Simulation summary

Compound & Space group & System & Theory & Remark & Result \\
\hline
quartz-type germanium oxide & - & Fe replacing Ge (Fe$_{Ge}$) & HSE06 & - & distance from the Fe atom to its nearest neighbour, O (charge +1) 1.69 Å; displacement of the Fe atom from the lattice site (charge +1) 0.02 Å; distance from the Fe atom to its nearest neighbour, O (charge 0) 1.74 Å; displacement of the Fe atom from the lattice site (charge 0) 0.07 Å; distance from the Fe atom to its nearest neighbour, O (charge -1) 1.85 Å; displacement of the Fe atom from the lattice site (charge -1) 0.09 Å \\
rhombohedral molybdenum(IV) sulfide & - & B replacing Mo (B$_{Mo}$) & r²SCAN+rVV10 & the spin is unsure & unpaired electrons (charge 0) 1; unpaired electrons (charge -2) 1; local moment on the B atom (charge 0, in its PAW sphere) 0.00 μB; local moment on the B atom (charge -2, in its PAW sphere) 0.01 μB \\
SiO$_{2}$/4H-SiC (polar faces, model 3) & - & Si atom (bonded to 4 O at 1.59 to 1.62 Å; 4.3 Å into the amorphous SiO2 from the interface at the Si face (0001) of 4H-SiC) in a stack & PBEsol ΔSCF on HSE06 geometries & atoms' shifts narrowly missed their lab check; one small model of the interface; the frozen core made Si's shifts 12% too large in test molecules; includes this model's interface dipole & core-level Si 2p binding-energy shift (relative to the mean line inside the 4H-SiC) 2.49 eV; initial-state part of the Si 2p shift (relative to the mean line inside the 4H-SiC) 0.93 eV; final-state (screening) part of the Si 2p shift (relative to the mean line inside the 4H-SiC) 1.56 eV \\
homogeneous gas-phase reaction of MoO$_{2}$Br$_{2}$ with SiH$_{3}$N(CH$_{3}$)$_{2}$ producing MoO$_{2}$(N(CH$_{3}$)$_{2}$)Br with release of SiH$_{3}$Br & - & - & PBE0-D3(BJ)//ωB97X-D3(BJ) & not checked against measurements & reaction enthalpy at 298 K -27.7 kJ/mol \\
bare C54-TiSi2(001) versus amorphous SiO2 with 4.1 OH per nm² & - & initial uptake of tricarbonyl(trimethylenemethane)ruthenium after the inhibitor aniline (100 Pa; a full layer wherever it stays), precursor at 10 Pa & transition-state theory on rev-vdW-DF2//r²SCAN+rVV10 (no better than guessing on published processes) & this method missed its lab check on sticking probabilities; first steps on ideal surfaces, not a film's selectivity; one patch of a glass that a learned potential made; the limits are for a further step that takes 1 s or no time; the reference surface relaxed to a lower form; the slab has a lower form; this approach missed its lab check on selectivity; uptake on TiSi2(001) is rough & lower limit of log10 of the uptake rate on TiSi2(001) over that on SiO2 (250 °C) -34.0; lower limit of log10 of the uptake rate on TiSi2(001) over that on SiO2 (350 °C) -28.6; upper limit of log10 of the uptake rate on TiSi2(001) over that on SiO2 (250 °C) -31.6; upper limit of log10 of the uptake rate on TiSi2(001) over that on SiO2 (350 °C) -24.6 \\
amorphous In-Ga-Zn-O (In:Ga:Zn = 1:3:6) & - & O atom (bonded to 1 Ga and 2 Zn; 1.78 Å from the defect) at interstitial H (charge +1; as a hydroxyl; nearest metals Zn at 2.4 Å, Zn at 2.5 Å, Zn at 2.5 Å, Zn at 2.6 Å and Ga at 2.8 Å) & r²SCAN & such values missed their lab check; a learned potential made the glass & quadrupole coupling C_Q of ¹⁷O -3.66 MHz; field-gradient asymmetry η 0.88 \\
Ti(Zr) substitutional point defect at the 180° domain wall with (010) wall plane in FE orthorhombic Pca2_1 ZrO$_{2}$ & - & with the tetragonal pattern kept and the polar layers in register, charge 0, defect at (0, 0, 0) of the non-polar parent's cell, one defect per 54 Å² of wall, wall moving with oxygen staying in its cation tetrahedron & HSE06 on r²SCAN+rVV10 geometries & not checked against measurements; no true barrier, as the top lies below an end in this method & barrier for the wall to step through the defect (easier direction) -0.019 eV; barrier for the wall to step through the defect (harder direction) 0.064 eV \\
bond scission in Si$_{3}$H$_{8}$* yielding SiH$_{3}$SiH$_{2}$SiH$_{2}$* + H* on Si-terminated CoSi$_{2}$(111) after adsorption of an additional 16.1 Si atoms nm⁻² & - & 1.12 nm² cell & optB88-vdW//rev-vdW-DF2 & the same calculation in rev-vdW-DF2 missed its lab check on clean surfaces' barriers; the clean surface's value is doubtful & energy of the transition state less that on the clean surface, both relative to the gas 0.32 eV \\
InSe monolayer, free-standing, with one top-side Se point vacancy and one Li atom & - & where it lands from above & r²SCAN+rVV10 & - & Bader charge of Li 0.91 e; Hirshfeld moment of Li 0.00 μB; net spin moment 1 μB; shortest Li-Se distance 2.53 Å \\
GaN(10-10), with one NH2 on each top Ga and one H on each top N & - & etch step *NH + HCl(g) → Cl (on 1 Ga) + *NH-H (HCl splitting its H-Cl bond), 0.99 nm² cell & HSE06-D3(BJ)//r²SCAN+rVV10 & the saddle covers only a later part of the step & computed gap of the thin slab with its surface states (at the transition state) 3.58 eV \\
otherwise H-covered Si(001)-2×1 & - & band of the Si-C stretch of CH bonded to C and Si (mixed with the motion of the slab's own bonds; 2 modes per cell) at the reacting site after the step C2H2(g) → C2H2* (at the two atoms of one dimer (bare Si and bare Si)), 2.4 nm² cell & GGA-PBEsol & not checked against measurements; the product may have lower forms & infrared intensity (per cell, field normal to the surface) 4.8 km/mol \\
niobium subnitride & P-31m, #162 & Co replacing Nb (Co$_{Nb}$), rich limits set by the pure elements or spontaneous vacancies, ignoring other compounds & optB86b-vdW on r²SCAN geometries & not checked against measurements & solution energy (Nb-rich, Co from bulk Co) 2.42 eV; solution energy (N-rich, Co from bulk Co) 0.85 eV \\
monoclinic (P21/c) ZrO2 with Y on 6.25% of the cation sites and Ta on 6.25% of the cation sites & - & clamped to the polar phase's (001) plane at +2% biaxial strain, in its own lowest orientation, one quasi-random Zr28Y2Ta2O64 cell & GGA-PBEsol & not checked against measurements & energy relative to the polar Pca21 film -77.2 meV per formula unit \\
non-crystalline InGaZnO$_{4}$ formed by cooling at 270 kelvin per picosecond & - & In atom (bonded to 5 O and 1 H; to 5 O without the defect; 1.93 Å from the defect) at interstitial H (charge -1; as H on metal; nearest metals In at 1.8 Å, In at 1.9 Å, In at 2.6 Å, Zn at 3.2 Å and In at 3.6 Å) & LAK on r²SCAN geometries & such values missed their lab check, which had only other elements; a learned potential made the glass; usually not the lowest form at this charge & quadrupole coupling C_Q of ¹¹⁵In -196 MHz \\
ruthenium metal & P6$_{3}$/mmc, #194 & atomic chlorine adsorbed on the (0001) surface, unreconstructed, with the A step (close-packed, with a square microfacet), on the vicinal (01-19) surface with terraces 10.5 Å wide on average, between A and B steps in turn, one Cl per 8.1 Å of step & GGA-PBEsol & not checked against measurements & binding energy to the step (from its best terrace site to its best step site, positive if it gathers at steps) 0.25 eV; change in the step energy per length (on moving the Cl from the terrace to the step) -31 meV/Å; log10 of the ratio of its best step site's occupancy to its best terrace site's (dilute Boltzmann estimate at 25 °C) 4.2; log10 of the ratio of its best step site's occupancy to its best terrace site's (dilute Boltzmann estimate at 200 °C) 2.6; log10 of the ratio of its best step site's occupancy to its best terrace site's (dilute Boltzmann estimate at 400 °C) 1.8 \\
gas-phase DEA process e⁻ + Sn(O$_{2}$CH) → Sn + O$_{2}$CH⁻ & - & - & PBE0-D3(BJ)//ωB97X-D3(BJ) & not checked against measurements; an atom's spin-orbit lowering may be too small & thermochemical threshold energy at 0 K 0.65 eV \\
unsupported 5-cation-layer (111) slab cleaved from ferroelectric o-ZrO$_{2}$ (Pca21) & - & polar axis c, with 1 H2O taken up on each face and 1 × (H⁺ taken off on the positive face and H⁺ added on the negative face) per 46 Å² cell & r²SCAN+rVV10 & not checked against measurements & surface energy (mean of both faces, relative to the crystal and free H2O at 0 K) 0.92 J/m2; energy relative to the bulk monoclinic (P21/c) phase and free H2O at 0 K 298.4 meV per cation; energy of the crystal that it was cut from relative to the bulk monoclinic (P21/c) phase 34.8 meV per cation; energy change from the bare film (per cell, taking up H2O, negative if favorable) -3.803 eV \\
gas-phase dissociation C2H4⁺ → CH2⁺ + CH2 & - & parent molecule: ethylene & ωB97M-V//ωB97X-D3(BJ) & not checked against measurements & dissociation energy at 0 K 7.50 eV \\
gaseous GaCl(NMe3) & - & name: chloro(trimethylamine)gallium & r²SCAN-D4//ωB97X-D3(BJ) & not checked against measurements & vertical ionization energy 8.05 eV; adiabatic ionization energy 7.52 eV \\
zinc-blende Si$_{0.5}$Ge$_{0.5}$ & F-43m, #216 & Co replacing Si (Co$_{Si}$), an ordered alloy, net spin 2 μB at charge -1 and 3 μB at charge -2 & HSE06 & such energies were too low in their lab check & vertical emission energy if radiative (electron capture at charge -1) 0.41 eV; vertical photoionization energy (electron release from charge -2) 0.58 eV; vertical emission energy if radiative (hole capture at charge -2) 0.51 eV; vertical photoionization energy (hole release from charge -1) 0.68 eV \\
Si-N bond breaking by aqueous N(CH$_{3}$)$_{4}$⁺/OH⁻ etchant in the Si nitride model cluster Si(NHSiH$_{3}$)$_{3}$-NH$_{2}$ & - & 3 further explicit waters, etchant at 1 mol/L, its parts already together, associative path & r²SCAN-D4/SMD//B3LYP-D4 & this method missed its lab check & Gibbs energy of the product complex relative to the separated reactants (25 °C) -60.7 kJ/mol \\
one Sc atom on defect-free freestanding single-layer 1T-TiS$_{2}$ & - & - & r²SCAN+rVV10 & this method missed its lab check & binding energy (at its deepest site, against the free atom, positive if bound) 6.17 eV; energy relative to the free atom (at the transition state for passing through) -3.40 eV; energy relative to bulk Sc (at its deepest site) -1.98 eV; energy relative to bulk Sc (at the transition state for passing through) 0.79 eV \\
dissociative ionization of gaseous SiCl$_{3}$(OSiH$_{3}$) into SiCl$_{2}$(OSiH$_{3}$) + Cl⁺ + 2 e⁻ by electron impact & - & - & PBE0-D3(BJ)//ωB97X-D3(BJ) & not checked against measurements & thermochemical threshold energy at 0 K 17.67 eV \\
Se_i (within the layer) in free-standing monolayer WSSe (Janus 2H) & - & - & r²SCAN+rVV10 & - & most stable charge with Fermi level in mid gap 0.00 e \\